r2SCAN+rVV10 predicts that a shorted capacitor of tetragonal (P4mm) BaTiO3 (001) between Pt(001) electrodes (13 cation planes thick, ending in BaO, fcc Pt strained to fit the film, abrupt single-domain model, at the interface that the polarization points toward) (remark: not checked against measurements) has a N$_{contacts}$/A for Ba(film)–Pt(electrode) of 31.8 per nm², a shortest Ba(film)–Pt(electrode) distance of 3.14 Å and an average contact length d$_{avg}$ from barium in the film to platinum in the electrode of 3.98 Å.